- CaCrO4 (I41/amd), holes: r²SCAN + spin-orbit coupling S (900 K, doping 1e+18 cm⁻³) 883 uV/K, S (900 K, doping 1e+19 cm⁻³) 685 uV/K, S (900 K, doping 1e+20 cm⁻³) 487 uV/K, S (900 K, doping 1e+21 cm⁻³) 291 uV/K
- CdCa2P2 (Cmc2_1, No. 36): HSE06 high-frequency dielectric constant 7.96, refractive index 2.82, double refraction 0.044, normal-incidence reflectance below the band gap 0.227, electronic part of the polarisability (α_el) 19.8 Å³ per formula unit